optB86b-vdW+U predicts that Fe_Si in CdI2-type silicon disulfide [No. 164] (1 in 9) has a M_tot per cell of 2.001 μ_B and a largest local spin magnetic moment μ_spin of 2.318 μ_B.

r2SCAN gives Cr_Al in magnesium aluminate (MgAl2O4) [No. 141] (1 in 8) a M_tot per cell of 3 μ_B and a largest local spin magnetic moment μ_spin of 2.873 μ_B.

BEEF-vdW gives Ge_Ga in Y2Co2Ga intermetallic [No. 12] (1 in 6) (remark: doubtful) a M_tot per cell of 4.981 μ_B.

r2SCAN+rVV10 gives neutral v_Li (site 2 of 3) in Li5CuO4 (lithium copper oxide) [No. 12] (40-atom cell) a M_tot per cell of 1 μ_B and a largest local spin magnetic moment μ_spin of 0.191 μ_B.

PBEsol gives neutral v_O (10-fold site) in CaPuO4 (calcium plutonium oxide) [No. 166] (24-atom cell) a M_tot per cell of 10 μ_B and a largest local spin magnetic moment μ_spin of 2.500 μ_B.

PBEsol+SOC predicts that Au_Ni in barium nickelate (BaNiO3) [No. 186] (1 in 6) has a M_tot per cell of 0.999 μ_B, a largest local spin magnetic moment μ_spin of 0.316 μ_B and a maximum magnitude of the site-projected orbital moment of 0.016 μ_B.

PBEsol gives Ti substituting for Cu in wurtzite-stannite Cu2ZnGeS4 [Pmn21] (1 in 8) (remark: doubtful: the cells may differ in a second way, such as a distortion that only some of them made, so their differences needn't come from the stated change) a M_tot per cell of 1 μ_B and a largest local spin magnetic moment μ_spin of 0.489 μ_B.

TASK gives O_N (5-fold site) in Ca3MnN3 (calcium manganese nitride) [No. 63] (1 in 12) a M_tot per cell of 1 μ_B and a largest local spin magnetic moment μ_spin of 3.070 μ_B.

LDA+U gives Mn_Ti in cubic strontium titanate (1 in 8) a M_tot per cell of 3 μ_B and a largest local spin magnetic moment μ_spin of 2.893 μ_B.

HSE06 predicts that Zr_Bi in a sheet of Bi2Sb2S3Te3 (1 in 4) (remark: doubtful) has a M_tot per cell of 0.000 μ_B and a largest local spin magnetic moment μ_spin of 0.000 μ_B.

PBEsol predicts that a neutral Cs vacancy (site 2 of 2) in Cs2Na3LiAs2 [Pm] (32-atom cell) (remark: doubtful) has a M_tot per cell of 0.123 μ_B and a largest local spin magnetic moment μ_spin of 0.017 μ_B.

r2SCAN predicts that In substituting for Cd (next to 1 S and 3 Se) in MgCd5S2Se4 [R3] (1 in 10) (remark: doubtful: the moment doesn't fit the electron count, so bands are partly filled on this k-mesh) has a M_tot per cell of 0.778 μ_B and a largest local spin magnetic moment μ_spin of 0.180 μ_B.